{"compound": "GeSi3", "space_group": "P3m1", "method": "GFN1-xTB (tight binding)", "lowest zone-center optical phonon frequency (negative if imaginary) [1/cm]": 77.02}
{"compound": "tetragonal Cl1 Cs1 H1 K1", "space_group": "No. 99", "system": "uniaxial strain ε = +2.4% along [001]", "method": "DFT-PBEsol", "lowest zone-center optical phonon frequency (negative if imaginary) [1/cm]": 41.38, "average electronic part of the relative permittivity": 2.611, "polarization-averaged long-wavelength refractive index": 1.616, "birefringence (ne − no)": -0.049}
{"compound": "NbMo", "space_group": "Cmmm", "system": "+0.75% shear strain between [010] and [100]", "method": "DFT (LDA)", "lowest zone-center optical phonon frequency (negative if imaginary) [1/cm]": 196.9}
{"compound": "Fe2CoPt", "space_group": "Pmmm", "method": "MACE-MPA-0 (machine-learned potential)", "lowest zone-center optical phonon frequency (negative if imaginary) [1/cm]": 115.5}
{"compound": "hexagonal Ga1 In1 Se2", "space_group": "No. 187", "method": "PBE+D3(BJ)", "lowest zone-center optical phonon frequency (negative if imaginary) [1/cm]": 11.45}
{"compound": "tetragonal Ag1 Zr2", "space_group": "No. 139", "method": "DFT-PBEsol", "lowest zone-center optical phonon frequency (negative if imaginary) [1/cm]": 118.8}
{"compound": "TaNbAs2", "space_group": "Pm", "method": "PET-OMAD-S (machine-learned potential)", "lowest zone-center optical phonon frequency (negative if imaginary) [1/cm]": 21.48}
{"compound": "tetragonal Rh2 Si2 Y1", "space_group": "No. 139", "system": "pressurized to 4 GPa", "method": "DFT-r2SCAN", "lowest zone-center optical phonon frequency (negative if imaginary) [1/cm]": 144.1}